Computed values

## ZnInAlO₄(11-20) surface (space group R3m), 8.2 Å thick
HSE06 hybrid DFT results
calculated smallest direct gap: 3.180 eV

## BaSrBiCl(110) surface (space group P4/mmm), 13.2 Å thick
HSE06 hybrid DFT results
calculated smallest direct gap: 0.838 eV